{"compound": "Pd5PbSb", "space_group": "P4/mmm", "method": "PET-MAD-S 1.6 (machine-learned potential)", "elastic tensor component C44 [GPa]": 53.20, "isotropic Poisson ratio (VRH)": 0.359, "v_L (polycrystal) [km/s]": 3.924, "v_t (polycrystal) [km/s]": 1.842, "θ_D from the mean sound velocity [K]": 236.0}
{"compound": "Sc4Co2Cu", "space_group": "R-3m", "method": "MACE-MPA-0 (machine-learned potential)", "elastic tensor component C44 [GPa]": 43.57, "isotropic Poisson ratio (VRH)": 0.355, "v_L (polycrystal) [km/s]": 4.902, "v_t (polycrystal) [km/s]": 2.322, "θ_D from the mean sound velocity [K]": 299.1}
{"compound": "Ga4NPAs2", "space_group": "P-4m2", "method": "BEEF-vdW", "elastic tensor component C44 [GPa]": 57.44, "isotropic Poisson ratio (VRH)": 0.240, "empirical-model Hv [GPa]": 7.121, "v_L (polycrystal) [km/s]": 5.277, "v_t (polycrystal) [km/s]": 3.087, "θ_D from the mean sound velocity [K]": 376.3}
{"compound": "Fe2Sb3", "space_group": "R-3c", "method": "SevenNet-0 (machine-learned potential)", "remark": "doubtful: it relaxed to a cell whose proportions differ from the given one's by over 8%", "elastic tensor component C44 [GPa]": 44.44, "isotropic Poisson ratio (VRH)": 0.373, "v_L (polycrystal) [km/s]": 4.196, "v_t (polycrystal) [km/s]": 1.888, "θ_D from the mean sound velocity [K]": 234.3}
{"compound": "Sc4FeZn3", "space_group": "P4/mmm", "method": "PET-OMat-S (machine-learned potential)", "elastic tensor component C44 [GPa]": 46.44, "isotropic Poisson ratio (VRH)": 0.289, "v_L (polycrystal) [km/s]": 5.015, "v_t (polycrystal) [km/s]": 2.732, "θ_D from the mean sound velocity [K]": 346.8}
{"compound": "Ti2MoCo6Ni3", "space_group": "R3m", "method": "SevenNet-l3i5 (machine-learned potential)", "elastic tensor component C44 [GPa]": 50.78, "isotropic Poisson ratio (VRH)": 0.360, "v_L (polycrystal) [km/s]": 5.604, "v_t (polycrystal) [km/s]": 2.621, "θ_D from the mean sound velocity [K]": 388.1}
{"compound": "MnCo2Fe9", "space_group": "P4/mmm", "method": "MEAM (force field)", "elastic tensor component C44 [GPa]": 88.53, "isotropic Poisson ratio (VRH)": 0.395, "v_L (polycrystal) [km/s]": 5.504, "v_t (polycrystal) [km/s]": 2.296, "θ_D from the mean sound velocity [K]": 340.3}
{"compound": "Nb4Ru3PtSi8", "space_group": "I-42m", "method": "PET-OMat-S (machine-learned potential)", "elastic tensor component C44 [GPa]": 104.4, "isotropic Poisson ratio (VRH)": 0.249, "v_L (polycrystal) [km/s]": 6.193, "v_t (polycrystal) [km/s]": 3.580, "θ_D from the mean sound velocity [K]": 476.5}
{"compound": "Cr4Mg", "space_group": "I4/m", "system": "with the lattice vectors of Cr4Al", "method": "PET-OMat-S (machine-learned potential)", "elastic tensor component C44 [GPa]": 51.68, "isotropic Poisson ratio (VRH)": 0.365, "v_L (polycrystal) [km/s]": 6.770, "v_t (polycrystal) [km/s]": 3.119, "θ_D from the mean sound velocity [K]": 456.6}
{"compound": "TaW6Cu", "space_group": "P4/mmm", "method": "EAM (force field)", "elastic tensor component C44 [GPa]": 133.5, "isotropic Poisson ratio (VRH)": 0.286, "v_L (polycrystal) [km/s]": 4.838, "v_t (polycrystal) [km/s]": 2.649, "θ_D from the mean sound velocity [K]": 350.1}
{"compound": "HfCo4Zn2Ge", "space_group": "P4/mmm", "system": "with the lattice vectors of HfRu4Zn2Ge", "method": "MACE-MPA-0 (machine-learned potential)", "elastic tensor component C44 [GPa]": 50.79, "isotropic Poisson ratio (VRH)": 0.304, "v_L (polycrystal) [km/s]": 3.715, "v_t (polycrystal) [km/s]": 1.971, "θ_D from the mean sound velocity [K]": 267.7}
{"compound": "Ti2RuSi2", "space_group": "P4/mbm", "method": "PET-OMAD-S (machine-learned potential)", "elastic tensor component C44 [GPa]": 114.6, "isotropic Poisson ratio (VRH)": 0.266, "v_L (polycrystal) [km/s]": 7.000, "v_t (polycrystal) [km/s]": 3.953, "θ_D from the mean sound velocity [K]": 540.5}